Q: What does PBEsol+DMFT give for CoMoTiW (space group Imm2)?
A: The highest long-lived on-site d-electron moment in the paramagnetic (PM) phase is 0.630 μ_B, the instantaneous d-shell moment (maximum over sites) is 1.737 μ_B and the quasi-particle mass in units of the bare band mass is 1.586.